Computed values

Within PBEsol, a (101)-oriented surface of Ge<sub>3</sub>Mo<sub>4</sub>V (I4/mcm) (t<sub>film</sub> = 6.5 Å) is found to have a work function of 4.38 eV.
Within HISS, a (110)-oriented surface of ordered Hf<sub>1.5</sub>Zr<sub>0.5</sub>Co (Pmc2<sub>1</sub>) (t<sub>film</sub> = 11.4 Å) is found to have a work function of 3.41 eV.
A (110)-oriented surface of CdLi<sub>2</sub>Tl (F-43m) (t<sub>film</sub> = 7.1 Å) was studied in LDA, where its work function equals 4.09 eV.
A (101)-oriented surface of Ag<sub>2</sub>Mg<sub>3</sub>Rh (P4/mmm) (t<sub>film</sub> = 9.1 Å) was studied in HSE06, where its work function equals 3.79 eV.
The (010) surface of Pd4Ag (Immm) (7.8 Å film) was studied in PBEsol, where its work function equals 5.12 eV.
A (11-20)-oriented surface of CGaNb<sub>2</sub> (R-3m) (t<sub>film</sub> = 4.7 Å) was studied in r²SCAN+D3(BJ)-ATM, where its work function equals 3.59 eV.
Within N12, the (11-20) surface of PdGaO2 (R-3m) (13.2 Å film) is found to have a work function of 4.53 eV.
Within PBEsol, a (100)-oriented surface of ordered Mg<sub>0.75</sub>Zn<sub>0.25</sub>Ga (Immm) (t<sub>film</sub> = 7.5 Å) is found to have a work function of 3.43 eV.
Within vdW-DF-cx, the (101) surface of Ti5AlSb2 (I4/mcm) (9.2 Å film) is found to have a work function of 3.54 eV.
Within r²SCAN+SOC, the (11-20) surface of Ta2W3Mo4 (P-3m1) (4.5 Å film) is found to have a work function of 4.51 eV.
Within HSEsol, a (101)-oriented surface of Ru<sub>2</sub>Ti<sub>3</sub> (P4/mmm) (t<sub>film</sub> = 9.0 Å) is found to have a work function of 3.78 eV.
The (11-20) surface of LaYP2 (R-3m) (10.2 Å film) was studied in r²SCAN, where its work function equals 3.53 eV.
The (110) surface of Cu5Al4 (I4/mmm) (16.7 Å film) was studied in HISS, where its work function equals 4.48 eV.
Within r²SCAN, the (100) surface of Zr3TiN4 (I4/mmm) (4.5 Å film) is found to have a work function of 2.51 eV.
an orthorhombic HfNbTi$_2$O$_8$(010) slab (Cmmm, no. 65) (10.0 Å thin film) was studied in r²SCAN, where its work function equals 4.56 eV.
A (110)-oriented surface of Cu<sub>4</sub>La<sub>5</sub>Zn (P4/mmm) (t<sub>film</sub> = 7.6 Å) was studied in HSE06, where its work function equals 2.91 eV.
A (010)-oriented surface of C<sub>2</sub>MnSc<sub>2</sub> (C2/m) (t<sub>film</sub> = 9.3 Å) was studied in r²SCAN, where its work function equals 3.80 eV.
Within r²SCAN+D3(BJ)-ATM, a (001)-oriented surface of Au<sub>3</sub>SbSn<sub>2</sub> (C2/c) (t<sub>film</sub> = 9.5 Å) is found to have a work function of 4.33 eV.
A (001)-oriented surface of GeMn<sub>2</sub> (I4/mmm) (t<sub>film</sub> = 12.3 Å) was studied in PBEsol+SOC, where its work function equals 4.33 eV.
A nanosheet of Hf<sub>2</sub>Se<sub>4</sub>TaTe<sub>2</sub> (C2/m) (layer count 1) was studied in rVV10, where its work function equals 4.84 eV.
Within PBEsol, a (100)-oriented slab of La<sub>2</sub>Se<sub>5</sub>Sn (ca. 12 Å thick, in the ordered crystal's own setting, outermost Se sites occupied by Te) (remark: doubtful) is found to have a work function of 5.22 eV.
Within r²SCAN, a (0001)-oriented surface of Bi<sub>2</sub>NTi<sub>6</sub> (P-3m1) (t<sub>film</sub> = 9.6 Å) is found to have a work function of 3.94 eV.
Within HSE03, a (110)-oriented surface of Ag<sub>2</sub>InY<sub>3</sub> (P4/mmm) (t<sub>film</sub> = 10.2 Å) is found to have a work function of 3.49 eV.
A (110)-oriented surface of MoO<sub>6</sub>Ra<sub>2</sub>Y (Fm-3m) (t<sub>film</sub> = 11.9 Å) was studied in r²SCAN, where its work function equals 2.93 eV.
Within HSE06, a (010) film of Y2GeAs (about 11 Å thick (on the ordered crystal's own axes)) is found to have a work function of 3.89 eV.
Within HSE06, the (001) surface of LaCo4B4 (P42/n) (3.8 Å film) is found to have a work function of 4.16 eV.
A (101)-oriented surface of CoHf<sub>5</sub>Ru<sub>4</sub> (P4/mmm) (t<sub>film</sub> = 9.4 Å) was studied in r²SCAN+rVV10, where its work function equals 3.71 eV.
Within PBEsol, a (010)-oriented surface of HfNb<sub>2</sub>Sn (P2<sub>1</sub>/m) (t<sub>film</sub> = 5.4 Å) is found to have a work function of 3.93 eV.
A (110)-oriented surface of AgAu<sub>3</sub>Sc<sub>2</sub> (P4mm) (t<sub>film</sub> = 7.4 Å) was studied in PBEsol, where its work function equals 4.21 eV.
Within HSE06, a (110)-oriented surface of NbRuTa<sub>2</sub> (Fm-3m) (t<sub>film</sub> = 13.5 Å) is found to have a work function of 4.52 eV.
A (100)-oriented slab of AuCaGa<sub>2</sub>Pd (around 8 Å in thickness, indices relative to the ordered structure's axes) was studied in PBEsol, where its work function equals 3.92 eV.
Within PBEsol, a (100)-oriented surface of MgPd<sub>8</sub> (I4/mmm) (t<sub>film</sub> = 16.5 Å) is found to have a work function of 4.79 eV.